Simulation summary

Formula	Space group	Functional	Remark	Theoretical energy band gap [eV]
ErYCBr2	P3m1	HSE06	4f levels left out	1.54
Cl6InNa2Np	R3	r²SCAN+rVV10	-	1.92